First-principles data

ZrHfO4 [Pc, no. 7], hydrogen at an interstitial site complexed with zirconium-site yttrium, polar orthorhombic phase, Hf and Zr in alternate (001) planes, charge -1, spin 1/2, about C1 symmetry, nucleus: O with 2 Hf at 2.13 to 2.28 Å and 2 Zr at 2.14 to 2.21 Å, 2.21 Å from the atom with the most spin | HSE06 (remark: this charge is never the stable one; the sign means little, as η is near 1) | ¹⁷O quadrupolar coupling constant CQ 1.27 MHz | nuclear quadrupole coupling asymmetry η 0.95
baddeleyite (ZrO2), zirconium-site yttrium complexed with oxygen-site chlorine, charge +1, spin 1/2, on the O site with 3 Zr at a mean 2.09 Å, about C1 symmetry, nucleus: O with 4 Zr at 2.17 to 2.28 Å, 2.82 Å from the atom with the most spin | r2SCAN on HSE06 geometries (remark: this charge is never the stable one) | ¹⁷O quadrupolar coupling constant CQ -0.95 MHz | Voronoi spin population of the atom 0.027 electrons
alpha-Al2O3, aluminum-site ruthenium, charge -2, spin 1/2, about C1 symmetry, nucleus: O with 3 Al at 1.77 to 1.90 Å and 1 Ru at 2.10 Å, 2.1 Å from the atom with the most spin | r2SCAN on HSE06 geometries (remark: this charge is never the stable one) | ¹⁷O quadrupolar coupling constant CQ 2.18 MHz | Voronoi spin population of the atom 0.004 electrons
ZrSiO4 [I41/amd, no. 141], zirconium-site yttrium complexed with silicon-site phosphorus, charge +1, spin 1/2, about Cs symmetry, nucleus: O with 1 Si at 1.69 Å, 1 Zr at 2.28 Å and 1 Y at 2.50 Å, with the most spin | r2SCAN on HSE06 geometries | ¹⁷O quadrupolar coupling constant CQ -6.87 MHz | Voronoi spin population of the atom 0.471 electrons
ferroelectric orthorhombic HfO2, hafnium-site yttrium, charge +1, spin 1, about C1 symmetry, nucleus: O with 3 Hf at 2.06 to 2.30 Å and 1 O at 2.32 Å, 2.81 Å from the atom with the most spin | r2SCAN on HSE06 geometries (remark: a lower, rearranged state exists; the defect's images may have set the spin's place; the electron may be partly the host's own) | ¹⁷O quadrupolar coupling constant CQ -5.76 MHz | Voronoi spin population of the atom 0.361 electrons
hexagonal La2O3 [P-3m1], F on O's site next to Ge on La's site, charge -1, spin 1/2, on the O site with 4 La at a mean 2.39 Å, about C1 symmetry, nucleus: O with 1 Ge at 1.99 Å and 5 La at 2.63 to 2.96 Å, 1.99 Å from the atom with the most spin | r2SCAN on HSE06 geometries (remark: this charge is never the stable one) | ¹⁷O quadrupolar coupling constant CQ -3.34 MHz | Voronoi spin population of the atom 0.058 electrons
zircon-type HfSiO4, silicon-site phosphorus complexed with hafnium-site lanthanum, charge +1, spin 1/2, about C2v symmetry, nucleus: O with 1 Si at 1.62 Å, 1 Hf at 2.20 Å and 1 La at 2.29 Å, 2.64 Å from the atom with the most spin, mean of 2 alike | r2SCAN on HSE06 geometries (remark: not a gapped ground state in this method) | ¹⁷O quadrupolar coupling constant CQ 3.13 MHz | Voronoi spin population of the atom 0.114 electrons
ZnO, zinc-site silicon complexed with zinc-site copper, charge +2, spin 1/2, about C1 symmetry, nucleus: O with 4 Zn at 1.96 to 1.98 Å, 4.88 Å from the atom with the most spin | r2SCAN on HSE06 geometries | ¹⁷O quadrupolar coupling constant CQ -0.33 MHz | Voronoi spin population of the atom 0.007 electrons
alpha-quartz SiO2 [P3221, no. 154], silicon-site mercury, charge -1, spin 1/2, about C2 symmetry, nucleus: O with 1 Si at 1.59 Å and 1 Hg at 1.98 Å, 1.98 Å from the atom with the most spin, mean of 2 alike | r2SCAN on HSE06 geometries | ¹⁷O quadrupolar coupling constant CQ -6.23 MHz | Voronoi spin population of the atom 0.123 electrons
cubic Y2O3, yttrium-site germanium complexed with yttrium-site calcium, charge +2, spin 1, on the Y site with 6 O at a mean 2.28 Å and the Y site with 6 O at a mean 2.28 Å, about C1 symmetry, nucleus: O with 4 Y at 2.20 to 2.36 Å, 2.76 Å from the atom with the most spin | r2SCAN on HSE06 geometries | ¹⁷O quadrupolar coupling constant CQ 1.23 MHz | Voronoi spin population of the atom 0.091 electrons